Computed values

Q: What does PBEsol ΔSCF on r2SCAN+rVV10 geometries give for a C atom (bonded to H, N and C, and to Hf of the surface) of intact adsorbed pyrrole on hydroxylated monoclinic HfO$_2$($\bar{1}$11) surface (2.3 terminal OH/nm², 2.3 bridging OH/nm²) (areal coverage of 0.76 per square nanometer) (remark: its lab check passed, but had no case like this)?
A: The C 1s XPS peak position on a binding-energy scale zeroed at the adsorbate-free surface's vacuum level and calibrated with one measured line is 290.20 eV.

Task: estimate the ωB97M(2)//PBE0-D3(BJ) result for the gas-phase reaction TiEt4 + H2S → TiEt3(SH) + C2H6 (remark: not checked against measurements).
Answer: reaction enthalpy at 298 K -148.0 kJ/mol